First-principles data

With optPBE-vdW, we obtain for Zr6CuAs2 (space group P-62m) a DOS within ~0.2 eV of E_F of 0.963 states/eV per atom.

Calculations on a neutral Pd vacancy (V_Pd) (site 3 of 3) in Pd3NiSe6 (space group R3) (30-atom supercell, elemental reference states) with HSE06 (remark: doubtful: it includes the strain energy of another functional's geometry) yield a formation energy of 1.75 eV.

Calculations on the (001) surface plane of dinickel boride (Ni2B) (space group Pnma) (9.3 Å thick) with PBEsol yield a surface energy of 2.49 J/m².

Calculations on NiAsO4 (space group I41md) with r2SCAN+rVV10 yield a calculated band gap of 0.00 eV.

With LDA, we obtain for Cu substituting for Pt (next to 3 Al and 5 Ru) in Ru3Pt4NiAl4 (space group Cm) (1 in 12) a DOS within ~0.4 eV of E_F of 0.720 states/eV per atom.

With r2SCAN, we obtain for Sn substituting for Cr in MnZnCr4S8 (space group I-4m2) (1 in 8) an a of 7.164 Å, a lattice constant c of 10.12 Å, a mean distance between the dopant and its 6 nearest neighbours of 2.607 Å and a relative change in volume per atom of 2.514 %.

Calculations on the (100) surface plane of Hg3Zn2Te5 (space group I-4m2) (8.9 Å thick) with HSE06 yield a surface energy of 0.17 J/m².

Calculations on the (110) surface plane of Sc5PtNi4 (space group P4/mmm) (8.9 Å thick) with r2SCAN yield a work function φ of 3.53 eV.

Calculations on a substitutional Sn impurity at the As site (Sn_As) (9-fold site) in HfMoAs (space group P31m) (on 1 of 9 sublattice sites) with PBEsol yield a DOS within ~0.4 eV of E_F of 0.525 states/eV per atom.

Calculations on a substitutional Cd impurity at the Na site (Cd_Na) in NaMgSb (space group P4/nmm) (x_Cd = 12.5%) with r2SCAN yield an a of 4.642 Å, a lattice constant c of 7.567 Å, a mean distance between the dopant and its 13 nearest neighbours of 3.591 Å and a relative change in volume per atom of -0.912 %.

With HSE06, we obtain for YTiPt (space group P-62m) a calculated band gap of 0.00 eV.

With r2SCAN, we obtain for a 2D slab of CaTlBr3 (space group P21/m) (2 monolayers) a hole conductivity effective mass (directional harmonic mean) of 2.416 m₀.